Computed values

Formula, Symmetry, System, Method, Remark, Result
(010)-oriented La2 Na1 O6 Os1 surface, P21/c, "outermost layer O, subsurface O", DFT (r2SCAN), -, surface formation energy 1.3 J/m²
Ge1 Mg1 N2, I-42d, Ge self-interstitial, hybrid DFT (HSE06), further charges may be stable, (+/0) defect level above the top of the valence band 3.31 eV; (+/0) defect level below the bottom of the conduction band 0.65 eV
(110)-oriented B2 Fe3 surface, P4/mbm, "outermost layer Fe, subsurface 2 Fe and, on the other side, outermost layer B, subsurface Fe2B2", DFT (r2SCAN), -, average surface energy of the two slab faces 3.05 J/m²; isotropic part of the mean tensile surface stress 4.2 N/m
Ag0.5Cu0.5InSe2, I-42d, random solid solution, r2SCAN+rVV10, -, V/N 26 Å³/atom
Be1 Cd4 Se5, I-4, electron trapped by its own lattice distortion, r2SCAN+rVV10, no self-trapped carrier was found, stabilisation energy of the self-trapped state 0.00 eV
(0001)-oriented As1 S1 Sc2 surface, R-3m, "outermost layer half a layer of S, subsurface Sc", DFT (r2SCAN), -, electron work function 4.4 eV
(010)-oriented NH4NaMnP2O7·3H2O surface, Cc, "outermost layer H, subsurface 2 H", r2SCAN+U, -, energy of the lowest unoccupied surface state below the CBM 0.18 eV; scalar surface stress ½ Tr f (positive if tensile) 0.7 N/m
(101)-oriented Ca1 In1 surface, I4/mmm, "outermost layer Ca, subsurface Ca and 2 In", DFT (r2SCAN), -, Δz of surface Ca (positive away from the slab center) 0.08 Å